DFT results

1. CdGa₂S₃Se (space group #1): PBEsol (remark: without LO-TO splitting) ω_max(Γ) 350 cm^-1
2. Ni₂Cd₃ (space group #164), on the lattice of Pd2Cd3: PBEsol (remark: without LO-TO splitting) ω_max(Γ) 168 cm^-1
3. PtAu₅ (space group #65), -2.4% biaxial strain in the (100) plane: PBEsol (remark: without LO-TO splitting) ω_max(Γ) 172 cm^-1
4. TiNbP₂ (space group #164): PBEsol (remark: without LO-TO splitting) ω_max(Γ) 394 cm^-1
5. NbOsP (space group #216): GAM (remark: without LO-TO splitting) ω_max(Γ) 244 cm^-1
6. TiFeTe (space group #216): PBEsol (remark: without LO-TO splitting) ω_max(Γ) 272 cm^-1
7. AgSeO₃ (space group #11), +4.5% biaxial strain in the (001) plane, other dimensions held: r2SCAN (remark: without LO-TO splitting) ω_max(Γ) 836 cm^-1
8. Cd5Se3Te2 (space group Imm2), +0.8% biaxial strain in the (010) plane: PET-OMAD-S+D3(BJ) (machine-learned potential) (remark: without LO-TO splitting) ω_max(Γ) 196 cm^-1